Simulation summary

sapphire (Al2O3), Cd_Al center, charge +1, spin 1, about C3 symmetry, nucleus: Al with 6 O at 1.84 to 2.01 Å, 2.01 Å from the atom with the most spin
functional: r2SCAN on HSE06 geometries
quadrupole coupling eQVzz/h of ²⁷Al: 4.43 MHz
net spin on the atom (in its Voronoi cell): -0.006 electrons

an extra Y atom in amorphous ZrB2, relaxed from the largest voids, mean over sites
functional: r2SCAN
remark: a learned potential made the glass
Bader charge of Y (at the easiest hop's saddle): 1.34 e
Bader volume of Y (at the easiest hop's saddle): 14.7 Å³
magnetic moment of Y (at the easiest hop's saddle): 0 μB
distance from Y to its nearest atom (at the easiest hop's saddle): 2.33 Å

S at the Σ7 (0001) twist boundary in hexagonal close-packed Ru, substituting for Ru 2.7 Å from the boundary plane, one solute atom per 1.33 nm²
functional: r2SCAN
remark: this method missed its lab check
segregation energy from a substitutional site in bulk Ru (negative if bound): -0.25 eV

cubic diamond (C), B_C–Mg_C, charge +1, spin 1, about C3v symmetry
functional: DD-PBE0 on HSE06 geometries
remark: such values missed their lab check; not corrected for spin contamination
zero-field splitting D (spin-spin part only): 2289 MHz
size of the zero-field splitting E (spin-spin part only): 0.00 MHz

RhSi (Pnma), interstitial V
functional: RPBE on r2SCAN geometries
remark: not checked against measurements
solution energy (against bulk V): 2.89 eV

β-Si3N4(0001) with 6.0 NH2/nm² and 6.0 NH/nm², band of the C-C stretch of CH bonded to two C (mixed with the bend of CH bonded to two C; the highest in wavenumber of 3 such; 2 modes per cell) at the reacting site after the step N-H* + SiPh(OMe)3 → N-SiPh(OMe)2* + MeOH, 1.5 nm² cell
functional: r2SCAN+rVV10
remark: such values missed their lab check in r2SCAN+rVV10; the product may have lower forms
harmonic wavenumber (intensity-weighted mean): 1619 cm-1
harmonic wavenumber with D in place of H: 1581 cm-1

a-InZnO (In:Zn = 2:1), In atom (with a share of the trapped electrons; neighbours O at 2.07, 2.16, 2.23 and 2.24 Å; nearest metal In at 2.91 Å; 1.88 Å from the defect) at an O vacancy with one H 2.5 Å away (charge -1; as H on metal; the missing O was bonded to 4 In; the metals nearest to the vacant site are In at 1.6 Å, In at 1.9 Å, In at 2.4 Å, In at 2.6 Å and Zn at 3.6 Å)
functional: LAK on r2SCAN geometries
remark: such values missed their lab check, which had only other elements; a learned potential made the glass; it may ionize in a larger cell; metals trap two of the electrons, and in HSE06 such forms are almost never as stable as charge +1
quadrupole coupling C_Q of ¹¹⁵In: 180 MHz
field-gradient asymmetry η: 0.73

Mo2C (#60), migration of the oxygen interstitial, in the fastest direction, along [001], under 1 bar each of H2O and H2, as if the solution stayed dilute and no compound formed
functional: r2SCAN+rVV10 + harmonic transition-state theory on rescaled r2SCAN geometries and vibrations
remark: not checked against measurements; the lowest interstitial has a host atom off its site, which may take a high barrier to reach; in the undisturbed crystal it would dissolve less, bind to vacancies more strongly and perhaps move faster; reaching this path from the most stable site may cost more
log10 of the permeability in atoms/(m s) (100 °C): -15.2
log10 of the permeability in atoms/(m s) (400 °C): 0.4
log10 of the permeability in atoms/(m s) (800 °C): 7.8

ZrSi2 (#63), W dissolved, rich limits set by the pure elements or spontaneous vacancies, ignoring other compounds
functional: optB86b-vdW on r2SCAN geometries
remark: not checked against measurements
equilibrium activation energy of diffusion as an interstitial, from its most stable site (Zr-rich): 3.86 eV
equilibrium activation energy of diffusion as an interstitial, from its most stable site (Si-rich): 4.47 eV

amorphous In-Ga-Zn-O (In:Ga:Zn = 3:1:2), Zn atom (neighbours O at 1.95, 1.96 and 2.03 Å; H at 1.63 Å; nearest metal Ga at 2.90 Å; 1.63 Å from the defect) at an O vacancy holding one H (charge -1; as H on metal; the missing O was bonded to 1 In and 2 Zn; nearest metals Zn at 1.8 Å, Zn at 2.0 Å, In at 2.1 Å, In at 3.3 Å and Ga at 3.4 Å)
functional: LAK ΔSCF on r2SCAN geometries
remark: not checked against measurements; a learned potential made the glass; it may ionize in a larger cell; metals trap two of the electrons, and in HSE06 such forms are almost never as stable as charge +1; without the cell's charged background, about 0.2 eV higher per unit of positive charge
core-level Zn 2p binding-energy shift (relative to its element's mean in the defect-free film): 0.49 eV

alpha-quartz GeO2, Ir_Ge center
functional: DD-RSH-CAM
remark: this charge state isn't settled
distance from the Ir atom to its nearest neighbour, O (charge 0): 1.87 Å
displacement of the Ir atom from the lattice site (charge 0): 0.08 Å
distance from the Ir atom to its nearest neighbour, O (charge -1): 1.95 Å
displacement of the Ir atom from the lattice site (charge -1): 0.10 Å
distance from the Ir atom to its nearest neighbour, O (charge -3): 1.88 Å
displacement of the Ir atom from the lattice site (charge -3): 0.68 Å

the reaction Rh(acac)(cod)* + O* → Rh(cod)* + CH3C(O)2CHC(CH3)O* on Rh(111) precovered with 7.6 O per nm², 1.57 nm² cell, acac: acetylacetonate, cod: 1,5-cyclooctadiene
functional: RPBE//rev-vdW-DF2
remark: the layer rearranges into a higher form than its reference, and a lower one may exist; the layer has a lower arrangement that the search missed; the barrier may be too high, as the path starts above the reactants' lowest state; the search may have missed a lower arrangement of the layer; the barrier may be too low, as DFT didn't follow the whole path; DFT didn't follow the whole path
activation barrier from the separately adsorbed reactants: 2.12 eV

carbon at the coincidence-lattice interface of iridium (111) with the nitrogen-terminated (0001) face of WC-type TaN, one solute atom per 1.02 nm², matched at 16:13 surface cells, rotated by 13.9°, TaN strained by 2.7% and 2.7%
functional: PBEsol
remark: the same calculation in r2SCAN missed its lab check; an idealized interface, with no sites tried inside the TaN; the fracture surfaces are metastable
Rice-Wang change in the work of separation per solute atom (negative if embrittling) (solute on the TaN fracture surface): 0.37 eV

a-InGaO (In:Ga = 2:1), O atom (neighbours Ga at 1.87 Å (which has 4 O), Ga at 1.95 Å (4 O), Ga at 1.97 Å (5 O), In at 2.44 Å (6 O)), defect-free, quenched sample 7, 1 eV broadening, energy scale calibrated to ZnO's measured peak
functional: r2SCAN with half a core hole
remark: not checked against measurements; a learned potential made the glass
peak cross-section of the O K-edge absorption (1st of 3 peaks): 0.94 Mb
peak cross-section of the O K-edge absorption (2nd of 3 peaks): 1.35 Mb
peak cross-section of the O K-edge absorption (3rd of 3 peaks): 1.40 Mb

bare monoclinic ZrO2(-111), ordered monolayer of the thiol C6H5F9S (R-SH → RS* + H*, R = 1H,1H,2H,2H-perfluorohexyl, H* on a surface anion), 2.25 molecules per nm², 1 per cell
functional: optB88-vdW on rev-vdW-DF2 geometries
remark: this kind of calculation missed its lab check; such changes were mostly too negative
change in work function on coating (the step in the vacuum level, with no band bending): -0.40 eV

HfC (#225), Mg_i center
functional: optB86b-vdW on r2SCAN geometries
remark: not checked against measurements
solution energy (against bulk Mg): 7.73 eV